Computed values

According to HSE06-D3//r2SCAN+rVV10, pyridine adsorbed on dried amorphous SiO2, with strained, exposed Si and 1.4 free OH per nm² (coverage 0.69 per nm², intact) (remark: the same calculation in r2SCAN+rVV10 missed its lab check; one small patch, and a learned potential made the glass; the surface is metastable, as it has a lower form) has an adsorption energy, negative when adsorption is favourable of -1.85 eV.